PBE0-D3(BJ) on r2SCAN+rVV10 geometries run on hydrogenated amorphous silicon carbonitride (a-SiCN:H, 39 at.% H, Si36N22C28H54 cell), reaction Si-N + HCl → Si-Cl + H-N of one molecule with one Si-N bond, one representative 1.77 Å bond, attacked Si coordinated by 3 N and 1 C, leaving N by 3 Si at 118° and 122° to that bond (remark: the glass is a bond-switching model; the highest of 2 saddles) finished: calculated E_LUMO − E_HOMO at Γ for the TS cell = 5.66 eV
PBE0-D3(BJ) on r2SCAN+rVV10 geometries run on amorphous MgSiO3, reaction Si-O + NH3 → Si-NH2 + H-O of one molecule with one Si-O bond, at one 1.56 Å bond picked for a low transition state and for a low product, with the attacked Si bonded to 4 O, and the leaving O to 1 Si and 1 Mg at an angle of 135° to the bond (remark: a learned potential made the glass; the attacked bond doesn't fully break; a higher saddle may lie on the way) finished: calculated E_LUMO − E_HOMO at Γ for the TS cell = 5.55 eV
PBE0-D3(BJ) on r2SCAN+rVV10 geometries run on Y2Si2O7 (amorphous), reaction Y-O + H2O → Y-OH + H-O of one molecule with one Y-O bond, one reaction site selected for a low transition state, bond length 2.32 Å, 8 O on the attacked Y, 1 Si and 2 Y on the leaving O, angles to that bond at O of 100° and 163° (remark: a learned potential made the glass; the attacked bond doesn't fully break) finished: calculated E_LUMO − E_HOMO at Γ for the TS cell = 6.87 eV, calculated Γ-point band gap of the product supercell = 6.76 eV
PBE0-D3(BJ) on r2SCAN+rVV10 geometries run on silicon (amorphous, hydrogenated, 10 at.% H, cell formula H12Si108), reaction Si-Si + H2O → Si-OH + H-Si of one molecule with one Si-Si bond, scission of a representative 2.34 Å Si–Si bond, attacked end attached to 4 Si, leaving end to 4 Si at 106°, 106° and 109° relative to the scissile bond (remark: a learned potential made the glass; the highest of 2 saddles; a higher saddle may lie on the way) finished: calculated E_LUMO − E_HOMO at Γ for the TS cell = 2.17 eV
PBE0-D3(BJ) on r2SCAN+rVV10 geometries run on Ta2O5 (amorphous), reaction Ta-O + H2 → Ta-H + H-O of one molecule with one Ta-O bond, one bond chosen as representative, 1.95 Å long, coordination 6 O at the attacked Ta and 2 Ta at the leaving O, angle at that O 145° (remark: a learned potential made the glass; reducing the cations instead may be far more favourable; the attacked bond doesn't fully break) finished: calculated Γ-point band gap of the product supercell = 4.82 eV
PBE0-D3(BJ) on r2SCAN+rVV10 geometries run on organosilicate glass (SiCOH) with one methyl group to each Si (modelled as Si22C22O33H66), reaction Si-O + H2 → Si-H + H-O of one molecule with one Si-O bond, at one 1.63 Å bond picked as typical, with the attacked Si bonded to 3 O and 1 C, and the leaving O to 2 Si at an angle of 133° to the bond (remark: the glass is a bond-switching model) finished: calculated E_LUMO − E_HOMO at Γ for the starting cell without the molecule = 7.60 eV, calculated HOMO–LUMO gap of the reactant-complex cell at Γ = 7.65 eV, calculated E_LUMO − E_HOMO at Γ for the TS cell = 6.72 eV, calculated Γ-point band gap of the product supercell = 7.61 eV
PBE0-D3(BJ) on r2SCAN+rVV10 geometries run on amorphous La2Si2O7, reaction Si-O + H2O → Si-OH + H-O of one molecule with one Si-O bond, at one 1.64 Å bond picked as typical, with the attacked Si bonded to 4 O, and the leaving O to 1 Si and 2 La at angles of 95° and 118° to the bond (remark: a learned potential made the glass; the highest of 3 saddles; a higher saddle may lie on the way) finished: calculated E_LUMO − E_HOMO at Γ for the TS cell = 6.91 eV
PBE0-D3(BJ) on r2SCAN+rVV10 geometries run on Al2SiO5 (amorphous), reaction Si-O + NH3 → Si-NH2 + H-O of one molecule with one Si-O bond, one typical site, d(Si–O) = 1.57 Å, ∠Si–O–Al = 162°, attacked Si coordination 4 O, leaving O coordination 1 Si + 1 Al (remark: a learned potential made the glass; the attacked bond doesn't fully break) finished: calculated E_LUMO − E_HOMO at Γ for the TS cell = 6.11 eV, calculated Γ-point band gap of the product supercell = 6.62 eV
PBE0-D3(BJ) on r2SCAN+rVV10 geometries run on silicon-rich hydrogenated amorphous silicon nitride (SiN:H) with 13% H (modelled as Si52N56H16), reaction Si-Si + HF → Si-F + H-Si of one molecule with one Si-Si bond, at one 2.33 Å bond picked as typical, with the attacked Si bonded to 3 N and 1 Si, and the leaving Si to 2 N and 2 Si at angles of 102°, 111° and 134° to the bond (remark: the glass is a bond-switching model) finished: calculated E_LUMO − E_HOMO at Γ for the starting cell without the molecule = 3.99 eV, calculated HOMO–LUMO gap of the reactant-complex cell at Γ = 3.99 eV, calculated E_LUMO − E_HOMO at Γ for the TS cell = 4.19 eV, calculated Γ-point band gap of the product supercell = 4.09 eV
PBE0-D3(BJ) on r2SCAN+rVV10 geometries run on HfO2 (amorphous), reaction Hf-O + HCl → Hf-Cl + H-O of one molecule with one Hf-O bond, scission of a representative 2.1 Å bond, with 7 O around the attacked hafnium and 3 Hf around the leaving oxygen, whose other bonds lie 110° and 118° from it (remark: a learned potential made the glass) finished: calculated E_LUMO − E_HOMO at Γ for the starting cell without the molecule = 6.44 eV
PBE0-D3(BJ) on r2SCAN+rVV10 geometries run on SiBCN glass (H atomic fraction 8%, model stoichiometry Si28B24N54C8H10), reaction B-N + H2O → B-OH + H-N of one molecule with one B-N bond, scission of a representative 1.49 Å B–N bond, attacked B attached to 2 N and 1 C, leaving-group N to 1 B and 2 Si at 104° and 129° relative to the scissile bond (remark: the glass is a bond-switching model; this glass's gap and easiest reactions may be those of defects) finished: calculated E_LUMO − E_HOMO at Γ for the starting cell without the molecule = 4.30 eV, calculated HOMO–LUMO gap of the reactant-complex cell at Γ = 4.29 eV, calculated E_LUMO − E_HOMO at Γ for the TS cell = 4.28 eV, calculated Γ-point band gap of the product supercell = 4.31 eV
PBE0-D3(BJ) on r2SCAN+rVV10 geometries run on BPSG with an atomic ratio B:P:Si = 3:2:14 (modeled as Si28B6P4O75), reaction B-O + HF → B-F + H-O of one molecule with one B-O bond, one typical site, d(B–O) = 1.36 Å, ∠B–O–Si = 124°, attacked B coordination 3 O, leaving O coordination 1 B + 1 Si (remark: the glass is a bond-switching model) finished: calculated E_LUMO − E_HOMO at Γ for the starting cell without the molecule = 7.73 eV, calculated HOMO–LUMO gap of the reactant-complex cell at Γ = 7.72 eV
PBE0-D3(BJ) on r2SCAN+rVV10 geometries run on SiOCN glass (H atomic fraction 11%, model stoichiometry Si40O40N18C10H14), reaction Si-N + NH3 → Si-NH2 + H-N of one molecule with one Si-N bond, at a representative 1.77 Å Si–N bond, attacked Si coordinated by 1 O, 2 N and 1 C, leaving N by 3 Si at 107° and 122° to the bond (remark: the glass is a bond-switching model) finished: calculated E_LUMO − E_HOMO at Γ for the starting cell without the molecule = 6.46 eV, calculated HOMO–LUMO gap of the reactant-complex cell at Γ = 6.37 eV, calculated Γ-point band gap of the product supercell = 5.84 eV
PBE0-D3(BJ) on r2SCAN+rVV10 geometries run on GeS2 (amorphous), reaction Ge-S + HF → Ge-F + H-S of one molecule with one Ge-S bond, scission of one 2.14 Å bond chosen for its low-energy product, with 3 S around the attacked germanium and 2 Ge subtending 100° at the leaving sulfur (remark: a learned potential made the glass; the molecule splits at another bond first; the attacked bond doesn't fully break) finished: calculated Γ-point band gap of the product supercell = 3.04 eV
r2SCAN+rVV10 run on a-SiC:H with 42 at.% H (modeled as Si40C44H60), reaction Si-H + H2 → Si-H + H2 of one molecule with one Si-H bond, at one typical bond of length 1.48 Å, where the Si under attack is bound to H at 1.48 Å and three C at 1.85, 1.87 and 1.89 Å, and the departing H to 1 Si (remark: the glass is a bond-switching model) finished: calculated E_LUMO − E_HOMO at Γ for the starting cell without the molecule = 3.16 eV, calculated HOMO–LUMO gap of the reactant-complex cell at Γ = 3.17 eV, calculated E_LUMO − E_HOMO at Γ for the TS cell = 3.08 eV, calculated Γ-point band gap of the product supercell = 3.16 eV
PBE0-D3(BJ) on r2SCAN+rVV10 geometries run on HfAl2O5 (amorphous), reaction Hf-O + H2O → Hf-OH + H-O of one molecule with one Hf-O bond, one typical site: 2.23 Å bond, attacked Hf with 5 O neighbors, leaving O with 1 Al and 2 Hf neighbors, angles to the bond 100° and 140° (remark: a learned potential made the glass) finished: calculated E_LUMO − E_HOMO at Γ for the starting cell without the molecule = 6.57 eV
PBE0-D3(BJ) on r2SCAN+rVV10 geometries run on Zn2SiO4 (amorphous), reaction Zn-O + H2O → Zn-OH + H-O of one molecule with one Zn-O bond, one typical site: 1.9 Å bond, attacked Zn with 4 O neighbors, leaving O with 1 Si and 2 Zn neighbors, angles to the bond 113° and 119° (remark: a learned potential made the glass) finished: calculated E_LUMO − E_HOMO at Γ for the starting cell without the molecule = 4.85 eV, calculated HOMO–LUMO gap of the reactant-complex cell at Γ = 4.64 eV
PBE0-D3(BJ) on r2SCAN+rVV10 geometries run on amorphous Si4O5N2, reaction Si-N + HF → Si-F + H-N of one molecule with one Si-N bond, at one 1.73 Å bond picked as typical, with the attacked Si bonded to 2 O and 2 N, and the leaving N to 3 Si at angles of 107° and 129° to the bond (remark: a learned potential made the glass) finished: calculated E_LUMO − E_HOMO at Γ for the starting cell without the molecule = 6.73 eV, calculated HOMO–LUMO gap of the reactant-complex cell at Γ = 6.74 eV
PBE0-D3(BJ) on r2SCAN+rVV10 geometries run on HfSiO4 (amorphous), reaction Hf-O + NH3 → Hf-NH2 + H-O of one molecule with one Hf-O bond, breaking one 1.97 Å bond picked so that both TS and product lie low in energy, where the target Hf has 6 bonds to O and the outgoing O has 2 to Hf meeting at 107° (remark: a learned potential made the glass) finished: calculated E_LUMO − E_HOMO at Γ for the starting cell without the molecule = 6.72 eV, calculated HOMO–LUMO gap of the reactant-complex cell at Γ = 6.84 eV
PBE0-D3(BJ) on r2SCAN+rVV10 geometries run on hydrogenated amorphous silicon carbonitride (a-SiCN:H, 21 at.% H, Si46N32C26H28 cell), reaction Si-N + HF → Si-F + H-N of one molecule with one Si-N bond, attack on Si bonded to 2 N and 2 C, at one 1.81 Å bond chosen for a low-energy TS, the leaving N linking 3 Si with angles of 95° and 130° to that bond (remark: the glass is a bond-switching model; this glass's gap and easiest reactions may be those of defects; the highest of 2 saddles) finished: calculated E_LUMO − E_HOMO at Γ for the TS cell = 4.66 eV
PBE0-D3(BJ) on r2SCAN+rVV10 geometries run on PSG with a 1:8 P:Si atomic ratio (modeled as Si32P4O74), reaction Si-O + NH3 → Si-NH2 + H-O of one molecule with one Si-O bond, for one reaction site picked to give a low-energy transition state, where O joining 1 P and 1 Si at 153° is displaced from Si bonded to 4 O, breaking a 1.65 Å bond (remark: the glass is a bond-switching model) finished: calculated E_LUMO − E_HOMO at Γ for the starting cell without the molecule = 7.85 eV, calculated HOMO–LUMO gap of the reactant-complex cell at Γ = 7.76 eV, calculated Γ-point band gap of the product supercell = 6.43 eV
PBE0-D3(BJ) on r2SCAN+rVV10 geometries run on amorphous carbon-doped silicon oxide (SiCOH) with a methyl/Si molar ratio of two thirds (represented by Si27C18O45H54), reaction Si-CH3 + HCl → Si-Cl + CH4 of one molecule with one Si-CH3 bond, site selected as typical, Si–C distance 1.84 Å, first shell of 3 O and 1 C for the attacked Si, 3 H and 1 Si for the leaving C, Si–C–neighbor angles 111°, 111°, 111° (remark: the glass is a bond-switching model) finished: calculated E_LUMO − E_HOMO at Γ for the starting cell without the molecule = 7.88 eV, calculated HOMO–LUMO gap of the reactant-complex cell at Γ = 7.94 eV, calculated E_LUMO − E_HOMO at Γ for the TS cell = 6.79 eV, calculated Γ-point band gap of the product supercell = 7.93 eV
PBE0-D3(BJ) on r2SCAN+rVV10 geometries run on trigonally bonded (sp²) a-BN, reaction B-N + HF → B-F + H-N of one molecule with one B-N bond, breaking one 1.46 Å bond, chosen for its low saddle-point energy, between an attacked B with 3 N ligands and a leaving N linking 3 B at 95° and 139° to the bond (remark: the glass is a bond-switching model; the highest of 2 saddles) finished: calculated E_LUMO − E_HOMO at Γ for the TS cell = 4.31 eV
r2SCAN+rVV10 run on GeO2 (amorphous), reaction Ge-O + H2O → Ge-OH + H-O of one molecule with one Ge-O bond, one bond chosen as representative, 1.75 Å long, coordination 4 O at the attacked Ge and 2 Ge at the leaving O, angle at that O 132° (remark: a learned potential made the glass; the attacked bond doesn't fully break) finished: calculated E_LUMO − E_HOMO at Γ for the TS cell = 3.62 eV, calculated Γ-point band gap of the product supercell = 3.46 eV